Calculated properties

compound	space group	case	functional	remark	result
Li4Sr4Bi3Sb	I4mm, No. 107	-0.75% uniaxial strain along [100]	DFT-PBEsol	doubtful	directional harmonic mean hole mass ⟨1/mh*⟩⁻¹ 0.184 m0
CuAuBiSn2	P3m1	-	AM05	-	density of electronic states g(E) within roughly 0.2 eV on either side of the Fermi level 0.448 states/eV per atom
CaTiN2	P3m1	-	DD-r2SCANH	-	calculated Eg (direct) 3.120 eV
TaVGe	Imma, No. 74	-	DFT-HSE06	-	Debye temperature ΘD from the average sound velocity 409.2 K
LaOsAl4	Pmma	+1.2% biaxial strain in the (010) plane	DFT-PBEsol	-	density of electronic states g(E) within roughly 0.4 eV on either side of the Fermi level 0.418 states/eV per atom; half-trace of the in-plane stress tensor (compression negative) 1.826 GPa
Mo6SnPb	P4/mmm, No. 123	-	DFT-HSE06	-	elastic stiffness constant C33 283.5 GPa; elastic stiffness constant C44 131.4 GPa; Poisson's ratio (Hill) 0.352; speed of sound (longitudinal, polycrystalline) 5.405 km/s; speed of sound (shear waves, polycrystal) 2.580 km/s; Debye temperature ΘD from the average sound velocity 338.1 K
Li3BiO4	I-43m, No. 217	-	DD-RSH-CAM	-	optical absorption threshold at 10 per micron 4.392 eV; spectral reflectance at 589 nm 10.09 %; refractive index n (λ = 589 nm) 1.931; extinction coefficient κ (λ = 589 nm) 0.000; refractive index n (λ = 193 nm) 1.854; extinction coefficient κ (λ = 193 nm) 0.885
WO3	P-42_1m, No. 113	-2.4% uniaxial strain along [001]	optB88-vdW	doubtful: the cell's symmetry or starting geometry may have kept it from a lower structure	directional harmonic mean hole mass ⟨1/mh*⟩⁻¹ 1.723 m0